{"compound": "Mo(NH₂)F₆* → Mo(NH)F₆* + H* on the Mo/N-terminated β-Mo₂N(001) surface", "method": "rev-vdW-DF2", "N-H bond length in the transition state (breaking bond) [angstrom]": 1.50, "TS imaginary mode frequency with a frozen slab (absolute value) [cm⁻¹]": 1301, "net QTAIM charge on the adsorbate in the transition state [e]": -1.85, "ZPE correction to the forward barrier [eV]": -0.21}
{"compound": "reaction TiCp(NH)* → TiCpN* + H* on N/Ti-terminated TiN(100)", "method": "rev-vdW-DF2", "remark": "the barrier may be too low, as DFT didn't follow the whole path", "N-H bond length in the transition state (breaking bond) [angstrom]": 1.43, "TS imaginary mode frequency with a frozen slab (absolute value) [cm⁻¹]": 1228, "net QTAIM charge on the adsorbate in the transition state [e]": -0.40, "ZPE correction to the forward barrier [eV]": -0.11}
{"compound": "NH₂N(ads) → NHN(ads) + H(ads) on the Mo(321) surface", "method": "rev-vdW-DF2", "N-H bond length in the transition state (breaking bond) [angstrom]": 1.38, "TS imaginary mode frequency with a frozen slab (absolute value) [cm⁻¹]": 1326, "net QTAIM charge on the adsorbate in the transition state [e]": -1.24, "ZPE correction to the forward barrier [eV]": -0.22}
{"compound": "reaction Ta((CH3)3CN)(N(CH3)2)3(NH2)* → Ta((CH3)3CN)(N(CH3)2)3(NH)* + H* on N-terminated ε-TaN(10-11)", "method": "rev-vdW-DF2", "N-H bond length in the transition state (breaking bond) [angstrom]": 1.35, "TS imaginary mode frequency with a frozen slab (absolute value) [cm⁻¹]": 1313, "net QTAIM charge on the adsorbate in the transition state [e]": -1.11, "ZPE correction to the forward barrier [eV]": -0.19}